Computed values

| Compound | System | Method | Remark | Site-averaged In 3d CLS (4 In sites, site BE minus mean In BE in the defect-free film) [eV] | In 3d XPS binding-energy shift from the element's average in the defect-free film (lowest of 4 sites occupied by In) [eV] | In 3d chemical shift with respect to the average In 3d binding energy in the defect-free film, highest of 4 sites where that atom is indium [eV] |
|---|---|---|---|---|---|---|
| amorphous 4:2:3 indium-gallium-zinc oxide | nearest metal to an H on metal at an O vacancy holding two H (charge +2) | HSE06 ΔSCF on r²SCAN geometries | not checked against measurements; a learned potential made the glass; without the cell's charged background, about 0.2 eV higher per unit of positive charge | 0.15 | -0.16 | 0.46 |
| amorphous In-Ga-Zn oxide (In:Ga:Zn = 3:2:1) | metal atom (of those within 4 Å) whose 1s level changes most at interstitial H (charge +1) | LAK ΔSCF on r²SCAN geometries | not checked against measurements; a learned potential made the glass; without the cell's charged background, about 0.2 eV higher per unit of positive charge; some sites include a lasting rearrangement of the glass | 0.30 | 0.05 | 0.67 |